ordered Mg0.75Zn0.25O [Pm-3m] / HSE / computed direct gap Eg^dir: 5.29 eV
Se2S [P2_1/c] / HSE / computed direct gap Eg^dir: 2.65 eV
Tl6TeO12 [R-3] / HSE / computed direct gap Eg^dir: 0.81 eV
BeTe [P42/mnm] / HSE / computed direct gap Eg^dir: 2.97 eV [experimental value: BeTe (F-43m): smallest direct gap = 4.1 eV (298 K)]
SiSe2 [I-4] / HSE / computed direct gap Eg^dir: 3.32 eV / density: 2.73 g/cm³ / ΔE vs. competing phases: 20 meV/atom [experimental value: SiSe2 (Ibam): density = 3.65 g/cm³]
Ga2S3 [Imm2] / r²SCAN / computed direct gap Eg^dir: 2.08 eV [experimental value: Ga2S3 (α, monoclinic, Cc): optical gap = 3.44 eV]
NaBr2Cl [Pnma] / HSE / computed direct gap Eg^dir: 2.50 eV
Rh2SrO4 [P2/c] / HSE / computed direct gap Eg^dir: 3.32 eV
NbAl2LiN4 [P2_1] / HSE / computed direct gap Eg^dir: 3.46 eV
WO2 [I4/m], no spin / HSE / computed direct gap Eg^dir: 1.74 eV / density: 9.56 g/cm³ [experimental value: WO2 (P21/c): density = 10.8 g/cm³]
W3BeO7 [P6_3] / r²SCANh / computed direct gap Eg^dir: 1.58 eV / computed band-gap energy (incl. SOC): 1.44 eV / density: 9.97 g/cm³
ordered PtGe0.75Si0.25Te [R3] / HSE / computed direct gap Eg^dir: 0.98 eV
ordered Cs0.5Rb0.5IrTaO6 [Imm2] / HSE / computed direct gap Eg^dir: 1.44 eV
CuNd2SbSe5 [Pnma] / HSE (remark: 4f levels left out) / computed direct gap Eg^dir: 1.05 eV
SnHgNaRbTe4 [I-4] / HSE / computed direct gap Eg^dir: 1.49 eV
Be4O7Se [P1] / HSE / computed direct gap Eg^dir: 5.33 eV / computed band-gap energy (incl. SOC): 5.15 eV